Simulation summary

TiSi (Cmcm), neutral Si vacancy, 24-atom cell, Ti-rich by PBEsol => ΔEf 1.24 eV
NiGa5 (I4/mcm), Ni-site Co (Co_Ni), 1 of 4 replaced by optB88-vdW (remark: doubtful) => DOS within ~0.4 eV of EF 0.317 states/eV per atom
Pt2Cu5 (C2/c), (001) surface, slab thickness = 17.0 Å by PBEsol => DOS within ~0.2 eV of EF 0.415 states/eV per atom
RbIO2F2 (Pca2_1), (100) surface, slab thickness = 8.4 Å by r²SCAN => E_vac − E_VBM 6.65 eV
Mg2Pb3Se3TeS (Imm2) by TASK => average electron effective mass 0.31 m₀
Ti3MoRu2 (P4/mmm) by LDA => DOS within ~0.2 eV of EF 0.706 states/eV per atom
Zr3Pd5 (P4/mmm), (110) surface, slab thickness = 4.9 Å by PBEsol => surface energy γ 1.61 J m-2
TiFe2Ir (F-43m), neutral Ir-on-Fe antisite defect (Ir_Fe) (next to 4 Fe and 4 Ir), pure-element reservoirs, 32-atom supercell by PET-OMat-S (machine-learned potential) => ΔEf 0.47 eV
CaSO4 (P6_422), Ca-site Mg (Mg_Ca), 1 of 6 replaced by PBEsol => substitutional energy 2.30 eV
Al2AsBi (I-42d), (110) surface, slab thickness = 10.6 Å by MS0 => E_vac − E_VBM 5.01 eV
Pd4Te (P-42_1c), (001) surface, slab thickness = 11.5 Å by r²SCAN => surface energy γ 1.14 J m-2
Cs2TeI4 (I4/mmm), neutral Cs vacancy (V_Cs), pure-element reservoirs, 28-atom supercell by r2SCAN+D3(BJ)-ATM (remark: doubtful: it includes the strain energy of another functional's geometry) => ΔEf 4.21 eV
In4AlP3Sb2 (Imm2) by HSE06 => computed band gap 0.85 eV
BiSb3As4Se4 (Cm) by rev-vdW-DF2 => formation energy -0.10 eV atom⁻¹
Mo2Ga2C (P6_3/mmc), Mo-site Al (Al_Mo), doped with 25% aluminum by HISS => DOS within ~0.4 eV of EF 0.257 states/eV per atom
Zr2Ag3 (I4/mmm) by r2SCAN+D3(BJ) => DOS within ~0.4 eV of EF 0.444 states/eV per atom
rock-salt CdS, Cd-site Gd (Gd_Cd), 1 of 16 replaced by PBEsol+SOC (remark: doubtful) => total spin moment ms of the cell 6.686 μ_B, maximum site-projected spin moment 6.688 μ_B, magnitude of the largest atomic orbital magnetic moment 0.084 μ_B
Ir3Ni4 (I4/mmm) by r²SCAN => DOS within ~0.4 eV of EF 1.417 states/eV per atom
ordered Mg0.625Cd0.375S (P-4), Cd-site Cu (Cu_Cd) (site 1 of 2), 1 of 6 replaced by DD-r2SCANH => computed largest gap near EF 2.811 eV, computed energy gap between occupied and unoccupied states 0.000 eV, total spin moment ms of the cell 1 μ_B, maximum site-projected spin moment 0.417 μ_B
Ga2Se5 (C2/m), 2D sheet, 1-layer by HSE12s => E_vac − E_VBM 6.03 eV
CaPtAl4 (Cmcm), (110) surface, slab thickness = 8.1 Å by HISS (remark: doubtful: it includes the strain energy of another functional's geometry) => surface energy γ 1.37 J m-2
Ta2CoIrGe2 (Cmm2) by HSE06 (remark: doubtful: it includes the strain energy of another functional's geometry) => formation energy -0.20 eV atom⁻¹
SnClBr (Pnma), neutral Br-on-Cl antisite defect (Br_Cl), pure-element reservoirs, 24-atom supercell by HSE06 (remark: doubtful: it includes the strain energy of another functional's geometry) => ΔEf 0.39 eV
AuBi2Sb (R-3m), (10-10) surface, slab thickness = 3.7 Å by HSE06 => electron work function 4.39 eV